Sc on the Mo site (ScMo) in beta-molybdenum diboride (R-3m, #166) (1 in 8) was studied in DFT-PBEsol, where its near-Fermi-level density of states (DOS, window half-width ≈ 0.4 eV) equals 0.249 states/eV per atom.
Fe on the Mo site (FeMo) in TaMoN (P4/nmm, #129) (1 in 8) was studied in DFT-r2SCAN, where its near-Fermi-level density of states (DOS, window half-width ≈ 0.4 eV) equals 0.312 states/eV per atom, its spin polarization around the Fermi energy equals 11.96 %, its total spin magnetic moment of the cell equals 2.287 μB and its maximum local spin moment equals 2.480 μB.
Within DFT-PBEsol, Yb16AlPt15Bi16 (I-43m, #217) (remark: doubtful: two programs disagree under PBEsol) is found to have a near-Fermi-level density of states (DOS, window half-width ≈ 0.4 eV) of 5.349 states/eV per atom.
Within DFT-PBEsol, Zn on the Fe site (ZnFe) in NbFeNiGa (I-4m2, #119) (1 in 8) is found to have a near-Fermi-level density of states (DOS, window half-width ≈ 0.4 eV) of 0.724 states/eV per atom and a total spin magnetic moment of the cell of 0.044 μB.